Simulation summary

formula  space group  system  functional  remark  formation energy [eV per atom]
Bi1 Ca2 S1  R-3m  -  GGA-PBEsol  -  -1.45
Ge2 Nb1 Si1 Ti3 Zr2  Amm2  -  MS-B86bl  doubtful: it includes the strain energy of another functional's geometry  -0.77
Al1 Cr2 Ga11 Ti2  Fmm2  -  r²SCAN  doubtful: it includes the strain energy of another functional's geometry  -0.23
Al3 As3 In2 P2  C2  -  PET-OMAD-S (machine-learned potential)  -  -0.37
La3 Rh1 Se2  I4/mmm  -  GGA-PBEsol  -  -1.50
La2 Nb1 O8 Ta1  C2  -  optB88-vdW  -  -3.63
Hf3TiS4Se4  Pm  -  r2SCAN+D3(BJ)  -  -1.64
Al5 As5 In1 P1  R3  -  HSE  -  -0.59
Cs2 F7 Pa1  C2/c  -  r2SCAN+SOC  doubtful: it includes the strain energy of another functional's geometry  -3.78
Ag2 Ga1 In1 Y4  R-3m  -  HSE  doubtful: it includes the strain energy of another functional's geometry  -0.54
Ga1 In9 Pb2  Pmmm  -  GGA-PBEsol  -  0.01
Mg1 Pd8  I4/mmm  -  vdW-DF3-opt1  doubtful: it includes the strain energy of another functional's geometry  -0.24
SrPdAuSi2  I-4m2  -  PET-MAD-S 1.6 (machine-learned potential)  -  -0.65
CoRuNiGa3  I4/mmm  -  r²SCAN  doubtful: it includes the strain energy of another functional's geometry  -0.32
Pb4MgSe3S2  P1  -  r²SCAN  -  -0.82
ScAgHfS4  Imma  -  GGA-PBEsol  -  -1.43
Au1 Co2 Cu3 Sn6  P312  -  PET-OMat-S (machine-learned potential)  -  -0.04
Co1 Hf6 Pd2  Amm2  -  HSE  doubtful: it includes the strain energy of another functional's geometry  -0.31
ZrRuGe  Pnma  -  GGA-PBEsol  -  -0.78
Se8 Ta1 Zr3  R-3m  freestanding sheet, 1 ML  r2SCAN+rVV10  -  -1.31
Cs1 Se2 V1  C2/c  -  SevenNet-l3i5 (machine-learned potential)  -  -0.97
Be1 Hg4 Mg1 S6  Cm  -  TPSS  -  -0.48
Zr3TiSe2Te6  P2/m  -  r2SCAN+D3(BJ)  -  -1.11
Bi7 O4 S8 Sc1  I4mm  -  DFT-LDA  doubtful: it includes the strain energy of another functional's geometry  -1.10